Compound & System & Method & Remark & Result \\
\hline
Al$_3$Sc(111)/Al$_2$O$_3$(11$\bar{2}$0) (corundum type) interface & - & r2SCAN+rVV10 & - & interface distance d$_{int}$ 1.70 angstrom \\
Mo(110)/rutile-type ZnF$_2$(100) interface & - & r2SCAN+rVV10 with HSE06 band edges & the interface didn't stay intact & Φ$_{Bn}$ 1.47 eV \\
Fd-3m LaMg2(110) on F-43m AlSb(110) & - & r2SCAN+rVV10 with HSE06 band edges & this method failed a lab check: a barrier's change between two metals on one substrate & Φ$_{Bn}$ 0.88 eV; Φ$_{Bp}$ 0.67 eV \\
GaAs$_{0.5}$Sb$_{0.5}$/AlAs$_{0.5}$Sb$_{0.5}$ heterojunction grown on GaP$_{0.3125}$Sb$_{0.6875}$(001) & - & HSE06+SOC & - & CBO (AlAs$_{0.5}$Sb$_{0.5}$ relative to GaAs$_{0.5}$Sb$_{0.5}$) 0.387 eV; VBO (GaAs$_{0.5}$Sb$_{0.5}$ relative to AlAs$_{0.5}$Sb$_{0.5}$) 0.462 eV; calculated E$_g$(GaAs$_{0.5}$Sb$_{0.5}$) 0.715 eV; calculated E$_g$(AlAs$_{0.5}$Sb$_{0.5}$) 1.565 eV \\
Ia$\bar{3}$ Lu$_2$O$_3$(110) on top of Im$\bar{3}$m Ta(110) & - & r2SCAN+rVV10 & this method missed its lab check & normal component of the film's electronic dielectric tensor 3.93 \\
Mo(110)/4H-SiC(0001) interface with P on the Si site & 1.22×10¹⁴ per cm² & r2SCAN meta-GGA & the cell has a built-in field; a lone dopant may differ; an idealized interface; this method failed its lab check on Si and Ge & electron injection barrier at the contact 1.56 eV; Φ$_{Bp}$ 1.04 eV \\
P6/mmm TaB$_2$(10$\bar{1}$2) on top of P4$_3$2$_1$2 ZnP$_2$(001) & - & r2SCAN+rVV10 & - & shortest interfacial contact distance 1.98 angstrom; dipole-induced potential shift at the interface 0.09 eV \\
P6$_3$/mmc Cr$_2$AlC(0001)/Pnma Ca$_2$Ge(011) interface & - & r2SCAN+rVV10 with HSE06 band edges & this method failed a lab check: a barrier's change between two metals on one substrate & Φ$_{Bn}$ 0.69 eV; Φ$_{Bp}$ 0.00 eV \\
crystalline Pt3Ni on amorphous HfO2 with 2 O/nm² between them & - & r2SCAN meta-GGA & a learned potential made the glass & work function of the separated electrode 6.044 eV; W$_{sep}$ (unrelaxed) 1.652 J/m^2 \\
interfacial phosphorus impurity on silicon lattice sites, ZrSi$_2$(010) on Si(001) & 1.69×10¹⁴ per cm² & r2SCAN meta-GGA & the contact is strongly strained; an idealized interface; this method failed its lab check & energy on the Si site in the third ZrSi$_2$ atomic layer relative to the main interface site 0.00 eV; dopant energy on the Si sublattice deep inside ZrSi$_2$, relative to the primary interface site -0.03 eV \\
Be(0001)/ZrO$_2$(110) (polar orthorhombic hafnia type) interface & - & r2SCAN+rVV10 & this method failed its lab check & ideal work of separation 1.52 J/m^2; W$_{adh}$ (upper limit 2 × metal surface energy) 1.52 J/m^2; contact angle (CA) 104 ° \\
interfacial nitrogen impurity on germanium lattice sites, NiGe(101) on Ge(111) & 0.9×10¹⁴ per cm² & r2SCAN meta-GGA & another sort of site lies lower; the Fermi level reaches a band edge; an idealized interface; this method failed its lab check & n-SBH shift relative to the undoped interface 0.05 eV \\